DFT results

hexagonal AuAl6Si2 (space group P-62m) | MACE-MPA-0 (machine-learned potential) | C44: 13.76 GPa | ν (Hill average): 0.410 | polycrystalline longitudinal sound velocity: 4.995 km s⁻¹ | v_t (polycrystal): 1.946 km s⁻¹ | θ_D from the mean sound velocity: 256.3 K
tetragonal CaAg2InS4 (space group I-42m) | vdW-DF-cx | atomic volume: 22 A^3/atom
SrPt3O6 (space group Cmmm) | DFT-LDA (remark: doubtful: it includes the strain energy of another functional's geometry) | ΔH_f: -1.3 eV per atom
orthorhombic BaPtCdSn2 (space group Imm2) | hybrid DFT (HSE06) | density of electronic states g(E) within roughly 0.2 eV on either side of the Fermi level: 0.380 states/eV per atom